According to DFT (r2SCAN), tellurium incorporated on the iodine sublattice (site 4 of 4) in cesium iron iodide (CsFeI₄) (space group P2₁/c) (on 1 of 16 sublattice sites) (remark: not the ground state) has a lattice constant a of 7.500 Å, a lattice constant b of 18.70 Å, a lattice constant c of 8.344 Å, a mean distance from the doped site to its nearest neighbour of 2.505 Å and a change in volume per atom of 0.270 %.

At the r²SCAN+D3(BJ) level, antimony incorporated on the vanadium sublattice in tantalum tungsten vanadium selenide (TaWV₂Se₈) (space group Imm2) (on 1 of 4 sublattice sites) shows a lattice constant a of 3.426 Å, a lattice constant b of 25.51 Å, a lattice constant c of 5.938 Å, a mean distance from the doped site to its 6 nearest neighbours of 2.671 Å and a change in volume per atom of 4.456 %.

At the DFT (r2SCAN) level, Cu substituting for Mg (site 1 of 2) in β-MgMoO4 (space group C2/m) (1 in 4) shows a lattice constant a of 10.29 Å, a lattice constant b of 9.315 Å, a lattice constant c of 6.980 Å, a mean distance from the doped site to its 6 nearest neighbours of 2.084 Å and a change in volume per atom of -0.705 %.

At the DFT (r2SCAN) level, magnesium incorporated on the manganese sublattice in calcium manganese fluoride (CaMnF₅) (space group C2/c) (on 1 of 4 sublattice sites) (remark: not the ground state) shows a lattice constant a of 8.932 Å, a lattice constant b of 6.343 Å, a lattice constant c of 7.697 Å, a mean distance from the doped site to its 6 nearest neighbours of 1.971 Å and a change in volume per atom of -2.889 %.